DFT results

We ran r²SCAN + dilute-defect thermodynamics on RhSi (P2_13) (Si excess of 0.2 at.%) (remark: this method missed its lab check on diffusion in compounds) and found that its Q_eff (E_f + E_m) for diffusion via Rh vacancies at 300 °C is 2.81 eV, its Q_eff (E_f + E_m) for diffusion via Si vacancies at 300 °C is 2.96 eV, its total effective activation energy Q for diffusion by the Rh antisite/vacancy defect pair at 300 °C, sum of formation and migration terms is 7.34 eV, its apparent activation energy for interstitial-mediated diffusion at 300 °C, Rh interstitial, formation plus migration is 6.42 eV and its apparent activation energy for interstitial-mediated diffusion at 300 °C, Si interstitial, formation plus migration is 4.49 eV.